DFT results

tetragonal Ag2CuVTe4 [P-42m]; r2SCAN+SOC (remark: The undoped crystal's own electrons and holes change the coefficient by 10 μV/K or more up to 10¹⁸ per cm³ at 600 K and up to 10¹⁹ at 900 K, and the second set's often at heavier doping and lower temperature too. Those values hang on the gap, and on giving electrons and holes the same relaxation time. r2SCAN usually makes a gap too narrow); undoped conductivity over relaxation time (300 K): 7e-05 ×10¹⁸ per Ω m s; undoped conductivity over relaxation time (600 K): 0.050 ×10¹⁸ per Ω m s; undoped conductivity over relaxation time (900 K): 0.56 ×10¹⁸ per Ω m s
hexagonal CaZnPb [P63mc]; r2SCAN+SOC (remark: The undoped crystal's own electrons and holes change the coefficient by 10 μV/K or more up to 10²⁰ per cm³ at 300 K, up to 10²⁰ at 600 K and up to 10²¹ at 900 K, and the second set's often at heavier doping and lower temperature too. Those values, of which some even have their sign reversed, hang on the overlap, and on giving electrons and holes the same relaxation time. r2SCAN can close a real gap. HSE06 gives these bands no gap); undoped conductivity over relaxation time (a, 300 K): 71 ×10¹⁸ per Ω m s; undoped conductivity over relaxation time (a, 600 K): 73 ×10¹⁸ per Ω m s; undoped conductivity over relaxation time (a, 900 K): 76 ×10¹⁸ per Ω m s; undoped conductivity over relaxation time (c, 300 K): 29 ×10¹⁸ per Ω m s; undoped conductivity over relaxation time (c, 600 K): 30 ×10¹⁸ per Ω m s; undoped conductivity over relaxation time (c, 900 K): 34 ×10¹⁸ per Ω m s